Calculated properties

Within r2SCAN on HSE06 geometries, the B–Mg complex (B_C–Mg_Si) in 4H-SiC (4H polytype, charge -2, spin 1/2, on the quasi-cubic site of C and the quasi-cubic site of Si, about C3v symmetry, nucleus: C with 4 Si at 1.86 to 1.92 Å, 2.95 Å from the atom with the most spin, mean of 3 alike) is found to have an integrated spin magnetization in the atom's Voronoi volume of 0.041 electrons.

Within HSE06, Tc on Hf's site in monoclinic HfO2 (P21/c) (charge +1, spin 1, about C1 symmetry, nucleus: Hf with 7 O at 2.03 to 2.24 Å, 3.41 Å from the atom with the most spin) is found to have an integrated spin magnetization in the atom's Voronoi volume of 0.004 electrons, a p-orbital spin population in the atom's PAW sphere of 0.001 electrons and a Nd↑ − Nd↓ in the atom's PAW sphere of 0.002 electrons.

Within PBEsol on HSE06 geometries, Bi on Si's site next to Zn on Si's site in diamond cubic Si (Fd-3m) (charge 0, spin 1/2, about Cs symmetry, nucleus: Si with 3 Si at 2.33 to 2.35 Å and 1 Bi at 2.63 Å, 6.25 Å from the atom with the most spin) (remark: probably depends on the cell's size) is found to have an integrated spin magnetization in the atom's Voronoi volume of 0.019 electrons.